DFT results

Gd3Si2O6Cl5 (C2/m) was studied in DFT (r2SCAN), where its total magnetic moment per atom equals 0.00 μB per atom. Within r²SCAN shifted to the HSE06 gap + SOC, F1 O3 Tl1 U1 (P2_1/m) is found to have a lowest photon energy with direct absorption coefficient α_dir ≥ 1 μm⁻¹ of 3.34 eV, a calculated optical absorption onset relative to Eg of 0.10 eV, a lowest photon energy with direct absorption coefficient α_dir ≥ 10 μm⁻¹ of 3.83 eV, an absorption coefficient at 589 nm from direct transitions of 0.00 per μm and a theoretical maximum power conversion efficiency of a 0.5 μm thick solar cell from direct absorption of 2.0 %. the Ba-Ca-Rh-In compound BaCa2RhIn (P4/mmm) was studied in DFT (r2SCAN), where its closest Rh–In contact distance equals 2.69 Å, its closest Ca–Rh contact distance equals 2.73 Å and its closest Ba–Ca contact distance equals 3.83 Å. Cs2NaRhH6 (P-3m1) was studied in r²SCAN shifted to the HSE06 gap, where its lowest photon energy with direct absorption coefficient α_dir ≥ 1 μm⁻¹ equals 4.70 eV, its calculated optical absorption onset relative to Eg equals 0.29 eV, its lowest photon energy with direct absorption coefficient α_dir ≥ 10 μm⁻¹ equals 5.20 eV, its absorption coefficient at 589 nm from direct transitions equals 0.00 per μm and its theoretical maximum power conversion efficiency of a 0.5 μm thick solar cell from direct absorption equals 0.0 %. Nb1 S2 Se4 Ta2 (P3m1) was studied in r²SCAN+rVV10, where its bulk modulus equals 34.2 GPa. Within r²SCAN+rVV10, Bi1 Ge2 Sr2 (Cmmm) is found to have an ε1 at 633 nm of 5.5 and an imaginary relative permittivity (2nk) at 633 nm of 12. Within DFT (r2SCAN), the Ca-Y-Cu compound CaYCu (I4mm) is found to have an average volume per atom of 26.9 A^3/atom. Within DFT (r2SCAN), SrW6S8 (strontium tungsten sulfide) (R-3) is found to have an average interband dielectric loss factor ε″ over the 800–2500 nm band of 4.7. Bi2FeGaO6 (Cm) was studied in r²SCAN+U, where its magnitude of the Fe spin magnetic moment with spin-orbit coupling equals 3.76 μB. Within r²SCAN+rVV10, As1 Ni2 Se2 (P6_3/mmc) is found to have a mean Bader basin volume V_Bader of Ni of 10.7 Å³, a mean Bader basin volume V_Bader of As of 16.4 Å³ and a mean Bader basin volume V_Bader of Se of 22.8 Å³. the Ba-Rh-Sn compound BaRh4Sn6 (I-42m) was studied in DFT (r2SCAN), where its principal component of the electric field gradient at the barium site equals 14.7 ×10²¹ V/m², its quadrupole asymmetry parameter for barium equals 0.00, its Ba NQCC (absolute value) equals 83.9 MHz, its highest Ba NQR frequency equals 42.0 MHz, its principal component of the electric field gradient at the rhodium site equals -4.60 ×10²¹ V/m² and its quadrupole asymmetry parameter for rhodium equals 0.88. Within r²SCAN+rVV10, Rb4Ce3TbS8 (rubidium cerium terbium sulfide) (R-3m) is found to have a closest Tb–S contact distance of 2.80 Å, a closest Ce–S contact distance of 2.86 Å and a closest Rb–S contact distance of 3.32 Å. Within r²SCAN+rVV10, Sc6Bi5Te (scandium bismuth telluride) (C2/m) is found to have an elastic stiffness constant C46 of 17.8 GPa. Cl8 H2 I1 Na1 (C2/m) was studied in r²SCAN+rVV10 shifted to the HSE06 gap, where its n(0) equals 2.07, its high-frequency dielectric constant equals 4.29, its refractive index at 589 nm equals 2.24, its Δn(λ → ∞) equals 0.046, its 589 nm birefringence equals 0.045 and its Abbe value equals 7.1. Co2NiP (cobalt nickel phosphide) (I-4) was studied in DFT (r2SCAN), where its site-projected magnetic moment of Ni equals 0.11 μB. YInBi2 (P4/mmm) was studied in r²SCAN+rVV10, where its plasma energy equals 6.97 eV, its RMS Fermi velocity equals 9.63 ×10⁵ m/s, its λ × ρ0 equals 10.5 ×10⁻¹⁶ Ω m², its lowest plasma frequency ωp equals 6.75 eV, its largest principal plasma frequency equals 7.08 eV and its best-axis ρλ equals 10.3 ×10⁻¹⁶ Ω m². Within DFT (r2SCAN), the Mn-Au-Zn compound MnAu6Zn12 (R-3) is found to have a magnitude of the Mn spin magnetic moment with spin-orbit coupling of 3.92 μB and a total ms (with SOC) of 4.20 μB per formula unit. Within DFT (r2SCAN), the Hf-Cu-Al compound HfCuAl5 (P4/mmm) is found to have an average volume per atom of 16.4 A^3/atom. CaLa3As4 (calcium lanthanum arsenide) (Pm-3m) was studied in r²SCAN+rVV10, where its plasma energy equals 2.83 eV, its RMS Fermi velocity equals 3.66 ×10⁵ m/s and its λ × ρ0 equals 23.1 ×10⁻¹⁶ Ω m². Within r²SCAN+rVV10, F1 S2 Sb1 Sr1 (P-1) is found to have a b-axis electron effective mass of 0.15 m_0 and an electron effective mass along a of 1.1 m_0. Na2MgGeSe4 (I-42m) was studied in DFT (r2SCAN), where its ⟨q_Bader⟩(Na) equals 0.87 e, its ⟨q_Bader⟩(Mg) equals 1.65 e, its ⟨q_Bader⟩(Ge) equals 1.01 e and its ⟨q_Bader⟩(Se) equals -1.10 e. Within r²SCAN+rVV10 shifted to the HSE06 gap, Tl2Ce2NpS6 (thallium cerium neptunium sulfide) (C2/m) is found to have a refractive index along c* at a wavelength of 589 nm of 2.45, an index of refraction along a at a wavelength of 589 nm of 3.97 and a refractive index along the b axis at 589 nm of 3.98. Ti12CoGa3 (Pmm2) was studied in DFT (r2SCAN), where its average volume per atom equals 16.0 A^3/atom. Within DFT (r2SCAN), the Ti-Zn-In compound Ti6ZnIn3 (P2_1/m) is found to have a Ti 3d partial density of states at the Fermi level per eV per Ti atom of 0.59, a Zn 3d partial density of states at the Fermi level per eV per Zn atom of 0.008, an In 5s partial density of states at the Fermi level per eV per In atom of 0.011 and an In 5p partial density of states at the Fermi level per eV per In atom of 0.15.